Calculated properties

With optB88-vdW, we obtain for the point defect $\mathrm{Sc_{Ta}}$ in C15 TaV$_{2}$ (1 in 8) a density of states N(E) averaged over approximately E$_{F}$ ± 0.4 eV of 1.448 states/eV per atom.
Calculations on the point defect $\mathrm{Br_{S}}$ (2-fold site) in In$_{2}$S$_{3}$ (I4$_{1}$md) (1 in 18) with DFT (r2SCAN) yield a unit-cell edge length a of 7.281 Å, a lattice parameter c of 11.63 Å, an average of the 2 shortest interatomic distances from the doping site of 2.800 Å and a lattice volume change on a per-atom basis of 0.180 %.
With r2SCAN+rVV10+SOC, we obtain for a Hf$_{2}$RhZn(110) slab (P4/mmm) (11.6 Å film) (remark: doubtful: it includes the strain energy of another functional's geometry) an E$_{surf}$ of 2.07 J m-2.
With DFT (PBEsol), we obtain for the neutral point defect $\mathrm{V_{Fe}}$ in AgFeI$_{4}$ (I$\bar{4}$) (30-atom cell) (remark: not the ground state) an avg. 1NN radial relaxation around the defect (+ outward, − inward) of -0.283 Å and a max. displacement of host atoms of 1.432 Å.
With HSE12, we obtain for TiNbNi$_{2}$Zn$_{2}$ (P$\bar{3}$m1) a density of states N(E) averaged over approximately E$_{F}$ ± 0.2 eV of 0.312 states/eV per atom.
Calculations on the point defect $\mathrm{Zn_{Al}}$ in Ti$_{8}$Al$_{2}$CN$_{5}$ (P$\bar{3}$m1) (16.7% Zn) with DFT (r2SCAN) yield a unit-cell edge length a of 2.995 Å, a lattice parameter c of 23.38 Å, an average of the 12 shortest interatomic distances from the doping site of 2.907 Å and a lattice volume change on a per-atom basis of 0.043 %.
With DFT (r2SCAN), we obtain for LaYMn$_{4}$Si$_{4}$ (P4/mmm) (remark: doubtful: the run may have ended in a false, metastable or unconverged electronic or spin state) a density of states N(E) averaged over approximately E$_{F}$ ± 0.4 eV of 0.571 states/eV per atom, a spin polarisation in the vicinity of the Fermi level of -30.03 % and a maximum atom-resolved spin moment of 2.471 μB.
Calculations on a CeTi$_{2}$O$_{6}$(11$\bar{2}$0) slab (P$\bar{3}$1m) (10.1 Å film) with r2SCAN+rVV10 yield a computed direct band gap of 1.941 eV. Experimentally, bulk CeTi2O6 (C2/m) has a band gap of 2.7 eV.
With DFT-LDA, we obtain for RbScHgF$_{6}$ (P312) a computed largest energy gap near the Fermi level of 3.353 eV and a computed energy of the lowest unoccupied state relative to the highest occupied state of 3.353 eV.
With r2SCAN+D3(BJ), we obtain for the point defect $\mathrm{I_{Se}}$ in GeSe$_{2}$ (C2/m) (1 in 24) a unit-cell edge length a of 11.10 Å, a unit cell dimension b of 6.158 Å, a lattice parameter c of 6.205 Å, an average of the 2 shortest interatomic distances from the doping site of 2.753 Å and a lattice volume change on a per-atom basis of 0.820 %.
Calculations on a Sr$_{6}$RhSb$_{2}$(10$\bar{1}$0) slab (P$\bar{6}$2m) (15.0 Å film) with DFT (r2SCAN) yield a vacuum work function of 2.39 eV.
Calculations on Ag$_{3}$ScAl$_{2}$O$_{6}$ (C2/m) with DFT (PBEsol) (remark: doubtful) yield an orientationally averaged effective hole mass (harmonic average) of 2.437 m0.
Calculations on the point defect $\mathrm{Ge_{Ga}}$ (next to 12 Ga) in AgGa$_{7}$ (Fm$\bar{3}$m) (1 in 28) with hybrid DFT (HSE06) (remark: doubtful) yield a density of states N(E) averaged over approximately E$_{F}$ ± 0.4 eV of 0.375 states/eV per atom.
With r2SCAN+rVV10+SOC, we obtain for vanadium at a substitutional site (16-fold site) in Nb (P6$_{3}$/mmc) (1 in 36) (remark: doubtful: it includes the strain energy of another functional's geometry) a ΔE$_{sub}$ of 1.17 eV.
Calculations on HfZrS4 (C2/m) with rVV10 yield a V/N of 22.9 Å^3/atom.
Calculations on a RuNi$_{8}$(110) slab (I4/mmm) (10.5 Å film) with PBEsol+DMFT yield a computed E$_{g}$ of 0.00 eV.
With DFT (r2SCAN), we obtain for a neutral N vacancy (site 1 of 3) in Zr4VC2N3 (Imm2) (30-atom cell) a density of states N(E) averaged over approximately E$_{F}$ ± 0.4 eV of 0.374 states/eV per atom.
With DFT (r2SCAN), we obtain for a W$_{3}$B$_{2}$(101) slab (P4/mbm) (5.6 Å film) a density of states N(E) averaged over approximately E$_{F}$ ± 0.2 eV of 0.486 states/eV per atom.
Calculations on a SmPdP(11$\bar{2}$0) slab (P6$_{3}$/mmc) (4.1 Å film) with DFT (PBEsol) yield an E$_{surf}$ of 1.40 J m-2.
With DFT (r2SCAN), we obtain for Sn substituting for Sb in LiMnSb (P4/nmm) (1 in 8) (remark: doubtful) a total spin magnetic moment of the cell of 0.000 μB and a maximum atom-resolved spin moment of 4.324 μB.
With hybrid DFT (HSE06), we obtain for a Pt$_{3}$Ag$_{2}$(110) slab (I4/mmm) (7.8 Å film) a vacuum work function of 4.98 eV.
Calculations on Sc$_{5}$Bi$_{2}$Sb$_{2}$Te (C2/m) with GAM yield a density of states N(E) averaged over approximately E$_{F}$ ± 0.4 eV of 0.363 states/eV per atom.
With DFT (r2SCAN), we obtain for a substitutional vanadium impurity at the silicon site in beta-NaFeO2-type MgSiN$_{2}$ (1 in 8) a total spin magnetic moment of the cell of 1 μB and a maximum atom-resolved spin moment of 0.810 μB.
Calculations on the neutral point defect $\mathrm{Ir_{Co}}$ (next to 12 Co) in IrCo$_{7}$ (Fm$\bar{3}$m) (32-atom cell) with hybrid DFT (HSE06) (remark: doubtful) yield a total spin magnetic moment of the cell of 59.97 μB.